Computed values

gaseous zinc dichloride (ZnCl2), Zn atom (bonded to 2 Cl), isolated-molecule calculation | r²SCAN+rVV10 | zinc–chlorine bond length 2.05 Å